First-principles data

HSE06 ΔSCF on r2SCAN+rVV10 geometries run on In2O3(111) (bixbyite, hydroxylated, bridging OH: 3.4 nm⁻²), surface In atom (bonded to 5 O; 1.4 Å below the adsorbate-free surface's top heavy atom) beside reacted HCl (split into Cl (on In) and H (on O)), at a coverage of 0.56/nm² (remark: its lab check passed, but had no case like this; other products may be lower) finished: E_B(In 3d5/2) − E_B(substrate In 3d5/2) = 0.36 eV